Computed values

(111) NbW surface in Fd-3m, 7.4 Å thick film
functional: DFT-HSE06
workfunction: 3.4 eV

InPd2RhSn2Y3 in Amm2
functional: SevenNet-0 (machine-learned potential)
remark: doubtful: it relaxed to a cell whose proportions differ from the given one's by over 8%; without LO-TO splitting
highest phonon wavenumber at q = 0 (without LO–TO splitting): 169 1/cm